First-principles data

1. copper cadmium germanium selenide (No. 7): r2SCAN meta-GGA nearest neighbours (Cu–Se) 2.40 Å, nearest neighbours (Ge–Se) 2.40 Å, nearest neighbours (Cd–Se) 2.64 Å